First-principles data

| compound | symmetry | system | theory | orientationally averaged effective hole mass (harmonic average) [m_e] | ΔE vs. the undeformed cell [meV per atom] | uniaxial stress σ (positive in tension) [GPa] |
|---|---|---|---|---|---|---|
| monoclinic Al<sub>7</sub>P<sub>6</sub>Sb | No. 8 | -0.75% uniaxial strain parallel to [010] | GGA-PBEsol | 0.338 | 0.458 | -0.878 |